Simulation summary

formula  space group  method  free-carrier plasma frequency [eV]  √⟨v_F²⟩ [×10⁵ m/s]  ρλ [×10⁻¹⁶ Ω m²]  min. plasma freq. [eV]  maximum Drude plasma frequency [eV]  product of bulk resistivity and mean free path (ρ0λ) along the optimal axis [×10⁻¹⁶ Ω m²]
La2Rh2Pd4B  P4/mmm  r2SCAN  3.30  5.93  28.9  2.45  3.65  23.5